Simulation summary

Q: What does HSE give for ordered Sc0.25Ga0.5Al0.25N in I-4, tetragonal?
A: The calculated band gap is 4.29 eV.

Task: estimate the HSE12s result for Rb2LiTeH in P4/mmm.
Answer: calculated band gap 1.32 eV

Task: estimate the r2SCAN+rVV10 result for InAl4BiSb4 in Cm.
Answer: calculated band gap 1.16 eV

Task: estimate the GGA-PBEsol result for Al7Hf in Fm-3m, cubic (on the lattice of HfGa7).
Answer: calculated band gap 0.00 eV